DFT results

Formula  Symmetry  Case  Method  Remark  γ_surf [J/m²]
IrPtGeSi  P2₁/m  (010) face, thickness t = 7.2 Å  PBEsol  -  1.91
Ti₅NbN₆  C2/m  (100) face, thickness t = 12.7 Å  MACE-MPA-0 (machine-learned potential)  -  1.25
LaNiSi  I41md  (100) surface, 6.3 Å film  PET-OMat-S (machine-learned potential)  -  1.18
Sc₃CoC₄  Immm  (100) face, thickness t = 6.8 Å  r2SCAN  -  2.34
MgHg₂S₃  P3m1  (11-20) face, thickness t = 6.2 Å  LAK  doubtful: it includes the strain energy of another functional's geometry  0.43
Co₃Pd  Pmmm  (110) face, thickness t = 8.3 Å  MEAM (force field)  -  1.99
monazite-type strontium chromate(VI)  -  (001) face, thickness t = 10.3 Å  PBEsol  doubtful  0.31
Y2GaAlN4  Cm  (010) surface, 5.2 Å film  PET-OMat-S+D3(BJ) (machine-learned potential)  -  1.26